| Crystal | Symmetry | Case | Theory | Mean distance to the nearest neighbour [Å] | Distance between the film's outermost nuclei [Å] | Shortest distance between two atoms [Å] |
|---|---|---|---|---|---|---|
| ZrTi<sub>5</sub> (10-10) surface | #189 | 8.9 Å film | DFT (r2SCAN) | 2.843 | 7.283 | 2.819 |